Calculated properties

We ran HSE06 on a (110) slab of tetragonal CaLa5 (space group P4/mmm) (10.3 Å film) (remark: doubtful: it includes the strain energy of another functional's geometry) and found that its surface formation energy is 0.69 J/m^2.